aqueous conversion of [Fe(C6H5O7)(OH)(H2O)2]²⁻ (octahedral, quintet, ligand bound by 1 alcohol OH and 2 carboxyl O, protonated at coordinated alcohol O) to [Fe(C6H5O7)(OH)(H2O)]²⁻ (trigonal bipyramidal, quintet, ligand bound by 1 alcohol OH and 2 carboxyl O, protonated at coordinated alcohol O), balanced by liquid water; ligand, in any protonation state: citrate by LC-ωPBE-D3(BJ)/SMD//B3LYP-D4 with no outer waters (remark: not checked against measurements) → ΔG⦵ at 25 °C -2.4 kJ/mol
amorphous oxide with a metal composition of In:Ga:Zn = 1:4:1, Ga atom (bonded to 5 O at 1.88 to 2.00 Å), quenched sample no. 8, free of defects by r2SCAN with semicore states (remark: such values missed their lab check; a learned potential made the glass) → ⁷¹Ga quadrupolar coupling constant C_Q 11.8 MHz
hydroxyl-terminated monoclinic HfO2(-111) with 2.3 terminal and 2.3 bridged OH per nm², band of the O-H stretch of hydrogen-bonded OH bonded to two Hf (the lower in wavenumber of 2 such; one mode per cell) at the reacting site after the step O-H* + O-Hf(OH)3* → (O)2Hf(OH)2* + H2O (earlier: HfCl4 binds at O-H and loses Cl as HCl, then H2O replaces the grafted group's Cl with OH, releasing HCl (three times)), 1.3 nm² surface cell by rev-vdW-DF2 (remark: not checked against measurements; the product may have lower forms) → IR intensity per cell with the field normal to the surface 27 km/mol
non-crystalline Ga-Zn oxide of metal composition Ga:Zn = 1:2, O atom (bonded to 3 Ga; 3.63 Å from the defect) at an O vacancy holding two H (charge +2; as one H on metal and a hydroxyl; the missing O was bonded to 4 Zn; nearest metals Zn at 1.8 Å, Zn at 1.9 Å, Zn at 2.1 Å, Zn at 2.4 Å and Zn at 3.4 Å) by r2SCAN (remark: not checked against measurements; a learned potential made the glass; without the cell's charged background, about 0.2 eV higher per unit of positive charge; with the core hole its sign may differ) → initial-state O 1s core-level shift (CLS) from the mean O binding energy in the defect-free film 0.36 eV, initial-state O 1s core-level binding energy shift relative to the same atom in the defect-free structure 0.01 eV
monoclinic ZrO2 in P21/c, Ga on Zr's site next to Ge on Zr's site, in its lowest form at each charge by HSE06 (remark: not checked against measurements) → minimum eigenvalue of the elastic dipole tensor P(q = -3), electron chemical potential at the VBM (positive for a defect that expands the host) 1.3 eV, middle of the three eigenvalues of the elastic dipole P, charge state q = -3, Fermi level pinned at the VBM, P > 0 for expansion 5.3 eV, maximum eigenvalue of the elastic dipole tensor P_ij for q = -3 and E_F = E_VBM (positive = expansive) 17.0 eV
scission of surface-bound Hf(NH2)(HF)F3 into surface-bound Hf(NH2)F3 and HF on the Hf/N termination of HfN(100) by harmonic transition-state theory on RPBE//rev-vdW-DF2 (remark: freeing the products takes more than this barrier; a reactant or product has no intact minimum) → log10 k_fwd (s⁻¹) at 200 °C 11.6, log10 k_fwd (s⁻¹) at 300 °C 11.8, log10 k_fwd (s⁻¹) at 400 °C 12.0
cyclo[C(CC)CCHCHCH]* → CCHCHCHCCC* on the Al/Ru-terminated (110) surface of RuAl by optB88-vdW//rev-vdW-DF2 (remark: not checked against measurements) → reaction energy E_rxn, non-interacting separate adsorbates -0.01 eV
cobalt disilicide(597) surface, fluorite structure, unreconstructed, vicinal to (111), terraces terminated by a complete Si-Co-Si trilayer, third most stable edge termination in PBEsol at mid-range chemical potentials, lowest-coordinated atom 4-fold Co, Si deficit of 1 per period relative to bulk plus terraces by LDA on rescaled PBEsol geometries (remark: not checked against measurements) → work function 4.99 eV